First-principles data

Task: estimate the r²SCAN+rVV10 result for the (001) surface of GaBr2 (Pnna) (ending in 2 Br over GaBr2, from the bulk band edges).
Answer: electron affinity (EA) 3.8 eV